DFT results

Q: What does DFT-PBEsol give for a sheet of MoS2 (under -2.4% of biaxial strain in its plane)?
A: The electron affinity is 4.08 eV.

Task: estimate the DFT-PBEsol result for the (11-20) surface of Pb2SSe (R-3m) (8.6 Å film).
Answer: electron affinity 3.53 eV

Q: What does DFT-PBEsol give for a neutral Se-site vacancy (next to 1 Bi and 5 Sb) in a sheet of BiSb$_{3}$Se$_{3}$Te$_{3}$ (20-atom supercell) (remark: doubtful)?
A: The electron affinity is 4.13 eV.

Task: estimate the DFT (LDA) result for the (110) surface of chalcopyrite CdSiAs2 (I-42d) (6.3 Å film).
Answer: electron affinity 4.83 eV
Measurements on CdSiAs2 (chalcopyrite, I-42d) find an electron affinity of 3.85 eV.

Task: estimate the HSE06@PBE result for the (010) face of BaGa$_{2}$As$_{2}$ (barium gallium arsenide) (P2$_{1}$/c) (9.9-Å-thick slab).
Answer: electron affinity 2.52 eV

Q: What does DFT-PBEsol give for indium(I) bromide (010) (Cmcm) (12.1-Å-thick slab)?
A: The electron affinity is 3.23 eV.

Task: estimate the TPSS result for tetragonal silicon disulfide (110) (I$\bar{4}$2d) (11.4-Å-thick slab).
Answer: electron affinity 4.24 eV

Task: estimate the hybrid DFT (HSE06) result for zinc-blende mercury selenide (110) (20.0-Å-thick slab).
Answer: electron affinity 5.30 eV

Task: estimate the DFT-PBEsol result for the (001) surface of CuP2 (P21/c) (13.7 Å film).
Answer: electron affinity 5.18 eV

Q: What does DFT-PBE give for rock-salt silver chloride (001) (Fm$\bar{3}$m) (16.3-Å-thick slab)?
A: The electron affinity is 4.48 eV.
Experimentally, AgCl (Fm-3m) has an electron affinity of 3 eV.

Q: What does DFT-PBEsol give for the (010) surface of GeSi7 (Cmm2) (14.2 Å film, hydrogen-capped)?
A: The electron affinity is 4.03 eV.

Task: estimate the DFT (LDA) result for an ultrathin sheet of Ga$_{3}$In$_{3}$S$_{3}$TeSe$_{2}$ (remark: doubtful).
Answer: electron affinity 3.84 eV